In-Ga-Zn oxide (amorphous, 2:1:1 metal atomic ratio), Zn atom (bonded to 4 O at 1.88 to 2.02 Å), defect-free, melt-quenched sample 5 by HSE06 on r²SCAN geometries (remark: such values missed their lab check; a learned potential made the glass) => QCC C_Q for Zn-67 16.2 MHz